| Crystal | System | Method | Remark | Stable charge with the Fermi level at the VBM of orthorhombic HfO2 [e] | Stable charge with the Fermi level at the CBM of orthorhombic HfO2 [e] |
|---|---|---|---|---|---|
| O-vacancy defect near the HfO₂(100) (orthorhombic)/Al₂O₃ (amorphous) interface | site in the amorphous Al₂O₃ film, 5.1 Å off interface 2, CN = 3 (Al) | TASK | one site in one model; shallow levels aren't counted; a lower structure may be missing | 2 | 0.00 |
| an O vacancy near the interface of orthorhombic HfO2(100) on amorphous SiO2 | 2.1 Å into the amorphous SiO2 from interface 2, at a site bonded to 2 Si | TASK | one site in one model; shallow levels aren't counted | 2 | 0.00 |